DFT results

monoclinic Ca₈Mn₁₅SnSb₁₆ (Cm) was studied in r2SCAN+rVV10, where its magnetization M equals 0.12 Bohr magnetons per atom.

tetragonal zirconium silicon sulfide (P4/nmm) was studied in r2SCAN meta-GGA, where its shear modulus of elasticity equals 93 GPa and its Young's modulus equals 226 GPa.